Simulation summary

Task: estimate the r²SCAN+rVV10 result for the reaction Ge2H6(g) → Ge2H5* + H* (dissociative adsorption) at the two atoms of one dimer (bare Si and bare Si) on otherwise H-covered Si(001)-2×1 (2.36 nm² cell).
Answer: interatomic distance of the newly created Ge-Si bond in the reaction product 2.39 Å and interatomic distance of the newly created H-Si bond in the reaction product 1.49 Å

Task: estimate the r²SCAN+rVV10 result for the reaction Ge2H6(g) → GeH3* + GeH3* (dissociative adsorption) at the two atoms of one dimer (bare Si and bare Si) on otherwise H-covered Si(001)-2×1, with one P atom in the nearest like top site that isn't bonded to the site (no H on P, 2.36 nm² cell).
Answer: shorter of the two new Ge-Si bond distances in the product 2.37 Å and r(Ge-Si) of the longer of the two newly formed bonds in the final state 2.38 Å